Computed values

Compound & Symmetry & Case & Method & Result & experimental value \\
\hline
2H-YCuO$_2$ & - & - & AM05 & calculated widest band gap in the vicinity of the Fermi level 2.734 eV; calculated energy gap between occupied and unoccupied states 2.734 eV & YCuO2 (phase not stated): optical gap = 3.5 eV \\
(111) VMo surface & No. 227 & 10.5 Å film & hybrid DFT (HSE06) & WF 3.76 eV & - \\
FePd$_5$Au$_2$ & No. 139 & Cr on the Fe site (Cr$_{\mathrm{Fe}}$), 1 in 4 & MACE-MPA-0 (machine-learned potential) & substitutional energy -0.08 eV & - \\
Cu2CdSiS3Se & Cm & - & DFT (r2SCAN) & conduction-band effective mass 0.19 m_0 & - \\
ZrSeTe & - & 2D sheet & HSE12s & calculated widest band gap in the vicinity of the Fermi level 0.442 eV; calculated energy gap between occupied and unoccupied states 0.442 eV & - \\
Sr$_3$Ga$_3$N$_5$ & No. 2 & neutral missing Sr atom (v$_{\mathrm{Sr}}$) (site 3 of 3), 44-atom cell, from the pure elements & r2SCAN+D3(BJ) & formation enthalpy 5.36 eV & - \\
Zr$_5$Zn$_2$Sn & No. 69 & - & DFT (r2SCAN) & density of states within about 0.4 eV of the Fermi energy 1.256 states/eV per atom & - \\
CaIn$_2$Ir$_4$Sn$_4$ & - & (001)-oriented film, about 14 Å thick (on the ordered crystal's own axes), with Si for the outermost Sn & hybrid DFT (HSE06) & calculated energy band gap 0.00 eV & - \\